First-principles data

We ran r²SCAN+U on Fr₂Ti₂O₅ (C2/m) and found that its c_v at 298 K is 0.289 J/g·K.
When ordered Sr₀.₅Ca₀.₅S (P4/nmm) is calculated with r²SCAN+rVV10, the c_v at 298 K is 0.485 J/g·K.
We ran r2SCAN on CaMgGeO4 (Pnma) and found that its c_v at 298 K is 0.649 J/g·K.
When BaAgPdF₆ (P1) is calculated with r2SCAN, the c_v at 298 K is 0.430 J/g·K.